Task: estimate the r²SCAN result for ZrAu5P (space group P4/mmm).
Answer: density of states within about 0.2 eV of the Fermi level 0.541 states/eV per atom

Task: estimate the LDA result for cubic La6Al2NO (space group Fm-3m) (remark: doubtful).
Answer: density of states within about 0.2 eV of the Fermi level 0.554 states/eV per atom